Formula	Symmetry	Case	Theory	Remark	Result
fully strained (unrelaxed in-plane) epitaxial Ni layer on V(100)	-	-	r²SCAN+rVV10 in VASP	this method missed its lab check on wetting; the slab's magnetism may be an artefact	adsorption energy per atom of the first monolayer, free-atom reference (positive = exothermic) 5.25 eV; energy per atom for the first ML to go subsurface, under the outermost substrate layer 0.12 eV
amorphous InGaZnO4	-	Ga atom (bonded to 4 O; 3.30 Å from the defect) at an O vacancy holding two H (charge +2; as one H on metal and a hydroxyl; the missing O was bonded to 1 In, 1 Ga and 1 Zn; nearest metals Zn at 1.9 Å, Ga at 2.0 Å, In at 2.5 Å, Ga at 2.7 Å and Ga at 3.1 Å)	DFT (r2SCAN)	not checked against measurements; a learned potential made the glass; without the cell's charged background, about 0.2 eV higher per unit of positive charge; with the core hole its sign may differ	Ga 1s XPS binding energy shift (initial-state approximation) referenced to the mean of all Ga sites in the defect-free film -0.07 eV; initial-state Ga 1s core-level shift (CLS) from the same atom's binding energy in the pristine structure 0.04 eV
H interstitial in amorphous In-Ga-Zn-O (In:Ga:Zn = 2:1:2)	-	+1 charge, hydroxyl H on an O linked to Zn at 2.03, 2.10 Å and In at 2.23 Å, next O at 2.31 Å from H	DFT (r2SCAN)	a learned potential made the glass; this method's wavenumbers just missed their lab check	harmonic O-H stretching frequency 3574 cm^-1; O–H bond distance 0.976 Å; Bader charge of H 0.60 e
aqueous reaction of NH3 with Si(NH2)2F–NHSiH3 (a molecular model of silicon nitride) to cleave the Si–N linkage	-	associative attack at 1 molar etchant, with 3 more water molecules included explicitly	PBE0-D3(BJ)/SMD//B3LYP-D4	this method missed its lab check; the change with temperature is unreliable; probably overstates the barrier, as another protonated group would leave first; ωB97M-V's Si-N barriers are far below those from measured etch rates	log10(k_Eyring/s⁻¹) per bond at 80 °C with 1 mol/L etchant -1.0
a Si vacancy near the interface of SiO2 on Si(110)	-	6.7 Å into the Si from interface 1, at a site bonded to 4 Si	hybrid DFT (HSE06)	one site in one model; this method missed its lab check	U_eff = E(q+1) + E(q−1) − 2E(q) at q = 0 0.48 eV
W-doped SnO2 (P42/mnm, 4.17% of Sn sites substituted, 1.1×10²¹ cm⁻³)	-	periodic dopants in charge state q = 0, undoped lattice parameters from r2SCAN	DFT (r2SCAN)	not checked against measurements	average linear lattice strain if the cell were allowed to relax 0.120 %; strain along the c axis if the cell were allowed to relax 0.319 %; relative change in lattice parameter perpendicular to c at zero stress 0.020 %; dopant lattice expansion coefficient β = (Δa/a)/N 1.04 Å^3; computed lattice-strain component of ΔEg upon doping -0.050 eV
product complex of the gas-phase ligand exchange Ir(acac)(CO)2 + BH3 → IrH(CO)2 + BH2OC(CH3)(CHC(CH3)(O))	-	singlet; acac: acetylacetonate	r²SCAN-D4//ωB97X-D3(BJ)	not checked against measurements	enthalpy minus the summed enthalpies of the isolated reactants, all at 298 K -113.9 kJ/mol
TiO2/ZrO2 superlattice (rutile phase, (100) stacking)	-	3 and 3 cation planes in turn, stress-free, space group P2, the ideal rutile cell's axes, single domain at 0 K and fixed strain	DFT-LDA	the same calculation in r2SCAN+rVV10 missed its lab check; the cell is polar, so this may be a frozen ferroelectric's response; undoped rutile TiO2 comes out much too soft	out-of-plane εr between E = ±1 MV/cm 44.1; induced polarization perpendicular to the layers at E = 1 MV/cm 3.81 μC/cm2; dielectric energy density under a field of 1 MV/cm applied normal to the layers 1.91 J/cm³
6-atom aluminum cluster on the (0001) surface of titanium	-	-	DFT (PBEsol)	the slab's magnetism may be an artefact; the same calculation in r2SCAN+rVV10 missed its lab check; reactions weren't searched for, so a lower one may exist	energy difference E(surface bonds broken) − E(lowest intact form) -0.44 eV
aqueous cleavage of the Si-O bond of C6H18O3Si3 (SMILES C[Si]1(C)O[Si](C)(C)[O:2][Si:1](C)(C)O1, between its mapped atoms) by acid hydrolysis with H3O⁺	-	associative attack at 1 molar etchant, with 3 more water molecules included explicitly	LC-ωPBE-D3(BJ)/SMD//B3LYP-D4	this method missed its lab check; probably too high, as the hydronium must stay beside the bond	reactant-complex free energy at 25 °C, referenced to the free reactants 31.3 kJ/mol; ΔG_TS1 referenced to the separate reactants (Si–O bond making and H transfer, T = 25 °C) 93.2 kJ/mol; G(first intermediate, adduct) − G(separated reactants) at 25 °C 86.1 kJ/mol; ΔG(separated reactants → adduct Int2) at 25 °C 84.5 kJ/mol; G_rel of transition state 2 (H transfer and Si–O bond rupture, 25 °C, zero at the isolated reactants) 88.6 kJ/mol; Gibbs free energy change from the separated reactants to the product complex at 25 °C 44.7 kJ/mol
theta-aluminum(III) oxide	C2/m, monoclinic	N_O defect, charge +2, spin 1/2, on the O site with 3 Al at a mean 1.83 Å, about C1 symmetry, nucleus: Al with 3 O at 1.72 to 1.75 Å and 1 N at 1.91 Å, 1.91 Å from the atom with the most spin	hybrid DFT (HSE06)	-	quadrupole coupling constant CQ(²⁷Al) 9.26 MHz; electric field gradient asymmetry parameter 0.59; net unpaired spin inside the atomic Voronoi polyhedron 0.003 electrons; atomic s spin population ρs (PAW sphere) -0.003 electrons; net p-electron spin within the atom's projector augmented-wave sphere -0.003 electrons; d-projected spin magnetization within the atom's PAW sphere 0.003 electrons
an O vacancy near the interface of amorphous SiO2 on amorphous InGaZnO4 (model 2)	-	1.7 Å into the amorphous SiO2 from interface 1, at a site bonded to 2 Si, Fermi level at the VBM of amorphous InGaZnO4, against O2 molecules	HISS	one site in one model; includes a wider rearrangement of the stack; not converged with the cell's size; not checked against measurements	defect formation energy in charge state +2 0.49 eV
non-crystalline Si3N4 with areal densities of 4.3 F and 4.3 NH per square nanometre	-	reaction F* + aniline → NHPh* + HF, cell footprint 1.16 nm²	r²SCAN+rVV10	its edge-sharing tetrahedra may be unusually reactive; one patch of a glass that a learned potential made; the slab has a lower form	length of the N-Si bond created by the reaction, measured in the product 1.73 Å
clean Cu2O(111) surface	-	ordered monolayer of the phosphonic acid C11H23O3P (R-PO(OH)2 → RPO3H* + H*, R = undec-10-enyl, H* on a surface anion), molecular coverage 3.23 nm⁻², 1 per periodic cell	BEEF-vdW on rev-vdW-DF2 geometries	this kind of calculation missed its lab check; such changes were mostly too negative; a non-stoichiometric surface may be more stable; includes a rearrangement of the surface	ΔΦ (vacuum level shift, no band bending) -0.56 eV
Co	P63/mmc	Ar on Co's site at the basal ⟨a⟩ edge dislocation, Burgers vector 1/3⟨11-20⟩, line along ⟨1-100⟩, glide plane (0001), one defect per 8.7 Å of line	RPBE	-	nearest-neighbor distance of Ar in the bulk 2.63 Å; q_Löwdin(Ar), bulk 0.28 e; local magnetic moment of Ar in the bulk host (Hirshfeld partitioning) 0.05 Bohr magnetons
clean (110) surface of molybdenum	-	reaction MoCl5 → MoCl4* + Cl* at a full inhibitor layer of trimethoxy(phenyl)silane (bound by SiPh(OMe)3 → SiC9H13O3* + ½ H2; 1.3 per nm²), surface cell area 1.54 nm², p = 10 Pa	transition-state theory on r²SCAN+rVV10	not checked against measurements; an upper limit; with estimated vibrations	log10 γ (γ = reaction probability per collision) at 400 °C 0.0
substitutional N on the O site in amorphous Ga-Zn-O (Ga:Zn = 1:5)	-	charge +1, as N bonded to an O, with O bonded to Ga at 1.94 Å, Zn at 2.18 Å, and N bonded to Ga at 1.94 Å, Zn at 1.98 Å, Zn at 1.99 Å	DFT (r2SCAN)	a learned potential made the glass	O–N bond distance 1.526 Å; wavenumber of the highest harmonic normal mode of the defect in a frozen host 778 cm^-1; Bader charge on that O atom -0.90 e; Bader charge on that N atom -0.89 e
single-layer MoS2 after substitution of 5.7 S/nm² by O	-	simulation cell with a 1.40 nm² cross-section parallel to the surface	r²SCAN+rVV10	-	number of severed backbonds in the slab cell 0.0
amorphous In-Zn oxide (In:Zn = 1:1)	-	O atom (neighbours In at 2.11 Å (which has 5 O), In at 2.13 Å (6 O), In at 2.22 Å (5 O)), defect-free, quenched sample 4, 1 eV broadening, energy scale calibrated to ZnO's measured peak	r²SCAN with a full core hole	such values missed their lab check; a learned potential made the glass	O K-edge onset energy (σ = 0.25 Mb) 531.25 eV; normalized first moment of the O K-edge XAS spectrum over 528–548 eV 538.03 eV; O K-edge XAS peak position (1st of 4 peaks) 532.8 eV; O K-edge NEXAFS peak energy (2nd peak out of 4) 535.4 eV; energy position of peak 3 of 4 in the O K-edge absorption spectrum 540.7 eV; O K-edge NEXAFS peak position (4th of 4) 543.9 eV
Cu2Cd Laves phase	P63/mmc	(10-11) top surface, current along [-12-10], single crystal with fully diffuse surfaces	r²SCAN + a Boltzmann size-effect model	not checked against measurements; its bulk resistivity comes from a calculation that missed its lab check	ρ(295 K) of a square wire, w = h = 5 nm 18.5 micro-ohm cm; ρ(295 K) of a square wire, w = h = 10 nm 12.8 micro-ohm cm; ρ(295 K) of a square wire, w = h = 20 nm 9.65 micro-ohm cm
bare Si(100), with buckled dimers (p(2×2))	-	surface Si atom (bonded to 3 Si, and to C of the adsorbate; 0.4 Å below the adsorbate-free surface's top heavy atom) beside intact adsorbed EtCOOH, coverage 0.85 per nm²	r²SCAN on r²SCAN+rVV10 geometries	-	ground-state Bader charge of Si 0.60 e; q_Bader(Si) with the core hole (hole charge included) -0.95 e
initially bare bixbyite In2O3(111), after adsorbing 1.7 HBr per nm²	-	reaction HBr(g) → HBr(surface, split or whole), 1.78 nm² cell	RPBE//r²SCAN+rVV10	not checked against measurements	avg. reaction energy, zero to current coverage -1.96 eV; mean ΔE_rxn from 0.6 nm⁻² up to this coverage -1.91 eV
hydrogen–molybdenum neutral-atom pair in isolation	-	spin-polarized (unrestricted), lowest state found	scalar-relativistic r²SCAN	-	excess of α over β electrons at an interatomic distance of 0.05 Å 5; excess of α over β electrons at an interatomic distance of 0.07 Å 5; excess of α over β electrons at an interatomic distance of 0.1 Å 5; excess of α over β electrons at an interatomic distance of 0.125 Å 5; excess of α over β electrons at an interatomic distance of 0.15 Å 5; excess of α over β electrons at an interatomic distance of 0.2 Å 5
carbon-doped oxide (SiCOH) with one CH3 for every three Si (amorphous Si30C10O55H30 model)	-	reaction Si-CH3 + H2O → Si-OH + CH4 of one molecule with one Si-CH3 bond, pre-reaction complex at one 1.83 Å Si–C bond chosen for a low-energy transition state, attacked Si bonded to 3 O and 1 C, leaving C bonded to 3 H and 1 Si at 109°, 111° and 113° to that bond	r²SCAN+rVV10	the glass is a bond-switching model	leaving-group distance d(Si–C_lg) at the attacked Si 1.83 Å; d(Si–O) between the attacked atom and the O from the molecule 5.20 Å; distance between the attacking molecule's oxygen and the transferring hydrogen 0.97 Å; distance of the transferred hydrogen atom from the leaving carbon atom 4.15 Å